## the gas-phase dissociative ionization e⁻ + SiF(NH2)2 → Si(NH2)2 + F⁺ + 2 e⁻
CCSD(T)//ωB97X-D3(BJ) results
remark: not checked against measurements
Eth (thermochemical, 0 K): 21.86 eV

## Al2Au (Fm-3m), Au-rich by 0.2 at.%
RPBE + transition-state theory with r²SCAN vibrations results
remark: the same calculation in r2SCAN missed its lab check on diffusion in compounds; a lower path may exist
Arrhenius activation energy of the Al net-transport diffusion coefficient (not the tracer one) at 300 °C: 1.71 eV
log10 D_Al (cm²/s) at 100 °C, net transport, not tracer: -24.5
log10 D_Al (cm²/s) at 300 °C, net transport, not tracer: -16.6
log10 D_Al (cm²/s) at 400 °C, net transport, not tracer: -14.4

## HNMe2 adsorbed on Si(100)-(2×1), with one NH2 and one H on each dimer, and every NH2 on the same side of the row, coverage 0.85 per nm², intact
rev-vdW-DF2//r²SCAN+rVV10 results
remark: not checked against measurements
E_ads (negative for stable adsorption): -0.50 eV

## amorphous InGaZnO4, Zn atom (bonded to 5 O; 2.76 Å from the defect) at interstitial H (charge -1; as a hydroxyl; nearest metals Ga at 2.4 Å, Ga at 2.5 Å, Zn at 2.8 Å, Ga at 2.9 Å and Ga at 3.1 Å)
LAK on r²SCAN geometries results
remark: such values missed their lab check; a learned potential made the glass; metals trap two of the electrons, and in HSE06 such forms are almost never as stable as charge +1
⁶⁷Zn quadrupole coupling constant (C_Q): 9.4 MHz

## reaction [MoF5(H2O)]²⁻ + F⁻ ⇌ [MoF6]³⁻ + H2O in aqueous solution
ωB97M-V/C-PCM//B3LYP-D4 with no outer waters results
remark: the same calculation in ωB97M-V/SMD missed its lab check
log10 of the association constant at 25 °C: 7.5

## reaction C2H5* → CH3* + CH2* on Ru/Si-terminated CsCl-type RuSi(110)
harmonic transition-state theory on RPBE//rev-vdW-DF2 results
log10 of the rate constant of the forward reaction in s⁻¹ at 200 °C: -8.6
log10 of the rate constant of the forward reaction in s⁻¹ at 300 °C: -4.9
log10 of the rate constant of the forward reaction in s⁻¹ at 400 °C: -2.3
log10 of the reverse rate constant in s⁻¹ at 300 °C, per site at unit coverages: 3.0

## dried amorphous SiO2, with strained, exposed Si and 1.4 free OH per nm², reaction [C4H9S]* + MoO2Cl2 → Cl* + [C4H9S]MoO2Cl at a full inhibitor layer of butanethiol (bound by BuSH → C4H9S* + H*; 0.7 per nm²), 1.45 nm² cell, gas at 10 Pa
transition-state theory on r²SCAN+rVV10 results
remark: not checked against measurements; one patch of a glass that a learned potential made; the slab has a lower form; with estimated vibrations
activation energy of the reaction from the adsorbed state, from the local Arrhenius slope at 400 °C: 1.03 eV
log10 of the frequency factor for reaction of the adsorbed molecule in s⁻¹ at 400 °C: 11.8
lg(k/s⁻¹) for the reaction starting from the adsorbed state, 400 °C: 4.1
log10 kr (reverse reaction, kr in s⁻¹) at 400 °C: 5.8
log10 of the reaction probability per surface collision at 400 °C: -7.9

## the first transition state in the aqueous oxidation of the Ge-Si bond of Ge(OH)3-SiH3 (a cluster model of SiGe) by H2O2, 3 further explicit waters, etchant at 1 mol/L, multistep oxidation; at this point: Si-O forms and 2 H transfers
B3LYP-D4/C-PCM results
internuclear distance of the scissile Ge–Si bond to the leaving group: 2.418 angstrom
magnitude of the imaginary vibrational frequency: 309 cm-1